Simulation summary

vdW-DF2 predicts that a Zr$_4$C$_2$SbS(11-20) slab (P-6m2) (t$_{film}$ = 5.1 Å) (remark: doubtful: it includes the strain energy of another functional's geometry) has a specific surface energy of 1.6 J/m^2.